At the r2SCAN level, tetragonal La$_2$Ag$_3$Zn$_4$In intermetallic in P$\bar{4}$m2 shows an absorption of a small sphere in water (400 to 700 nm) of 27 μm²/μm³ and an absorption of a small sphere in water (700 to 1350 nm) of 5.0 μm²/μm³.
According to r2SCAN, trigonal scandium aluminum germanide (ScAl$_2$Ge$_2$) in P$\bar{3}$m1 has an absorption of a small sphere in water (400 to 700 nm) of 12 μm²/μm³ and an absorption of a small sphere in water (700 to 1350 nm) of 5.9 μm²/μm³.
According to r2SCAN, cubic Laves phase LaIr$_2$ has an absorption of a small sphere in water (400 to 700 nm) of 13 μm²/μm³ and an absorption of a small sphere in water (700 to 1350 nm) of 2.5 μm²/μm³.
According to r2SCAN+rVV10, CuTe in P4/nmm has an absorption of a small sphere in water (400 to 700 nm) of 35 μm²/μm³ and an absorption of a small sphere in water (700 to 1350 nm) of 6.5 μm²/μm³.
According to r2SCAN, trigonal Zr$_2$Ni$_4$InAl intermetallic in P$\bar{3}$m1 has an absorption of a small sphere in water (400 to 700 nm) of 12 μm²/μm³ and an absorption of a small sphere in water (700 to 1350 nm) of 7.6 μm²/μm³.
According to r2SCAN, TiCoIrAl in F-43m has an absorption of a small sphere in water (400 to 700 nm) of 6.4 μm²/μm³ and an absorption of a small sphere in water (700 to 1350 nm) of 4.6 μm²/μm³.
At the r2SCAN level, monoclinic Ti$_4$Mo$_2$Si$_3$C$_3$ in C2/c shows an absorption of a small sphere in water (400 to 700 nm) of 13 μm²/μm³ and an absorption of a small sphere in water (700 to 1350 nm) of 6.3 μm²/μm³.
According to r2SCAN, orthorhombic MgGa$_6$Sn intermetallic in Amm2 has an absorption of a small sphere in water (400 to 700 nm) of 3.4 μm²/μm³ and an absorption of a small sphere in water (700 to 1350 nm) of 0.96 μm²/μm³.